MgO (Fm-3m), B on Mg's site next to Sc on Mg's site, charge +1, spin 1/2, about Cs symmetry, nucleus: O with 5 Mg at 1.97 to 2.05 Å, 2.77 Å from the atom with the most spin | DFT-HSE06 | smallest-magnitude principal value of the ¹⁷O hyperfine tensor -35.7 MHz | oxygen-17 hyperfine interaction tensor eigenvalue with the middle absolute value -35.7 MHz | oxygen-17 hyperfine interaction tensor eigenvalue farthest from zero -49.4 MHz | A_iso^core(¹⁷O) 2.93 MHz
Zn_4 on the (101) face of α-cristobalite SiO₂, single silanol number 4.9 OH/nm², unreacted with the surface | HSE06+D3(BJ)//r2SCAN+rVV10 (remark: the same calculation in r2SCAN+rVV10 missed its lab check; the flat form isn't level) | energy change on going from the flat-lying to the heaped or upright form -0.29 eV
F-43m GaSb containing 5.5×10²⁰ cm⁻³ of Sc_Ga defects (3.12% of Ga sites), without spin-orbit coupling, r2SCAN+rVV10 cell size and shape kept as before doping, periodically spaced neutral dopants | DFT-r2SCAN (remark: not checked against measurements) | energy of the L valley above the CBM (undoped) 0.194 eV | conduction valley shift (EL − Ec)_doped − (EL − Ec)_undoped -0.025 eV | height of the valley at 0.81 of the Γ-to-X distance above the bottom of the conduction band in the pure host 0.557 eV | doping-induced shift of the conduction band valley at 0.81 of the way from Γ to X relative to the band edge -0.113 eV
Mo (Im3̄m), interstitial B paired with Ti substituting for Mo, cell with 108 lattice sites, defect–defect distance 2.23 Å, 2 bridging host atoms, B 5-fold coordinated to Mo | RPBE on rescaled r2SCAN geometries (remark: not checked against measurements; the interaction reaches far, so further shells and periodic images may matter) | E_bind (> 0 attractive, < 0 repulsive) 0.017 eV